Compound & Space group & System & Functional & Result & experiment \\
\hline
Gd2Au2GaAs & P-6m2 & - & PBEsol & atomic volume 21.1 Å³ per atom & - \\
Sr2MnReSb4 & I-4m2 & on the lattice of Sr2MnReBi4 & PBE & net magnetic moment μ 0.34 Bohr magnetons per atom & - \\
InAlN2 & P3m1 & -4.5% uniaxial strain along [0001] & PBE0@PBE & computed bandgap energy 3.00 eV & Al0.5In0.5N (alloy, wurtzite, P63mc): optical gap = 2.56 eV (film, sputtered on sapphire, degenerate n-type 10^20-10^21 cm-3, Burstein-Moss shifted) \\
Mn5Si3 & P63/mcm & +1% uniaxial strain along [11-20] & RPBE & DOS near EF (about ±0.4 eV) 1.153 states/eV per atom & - \\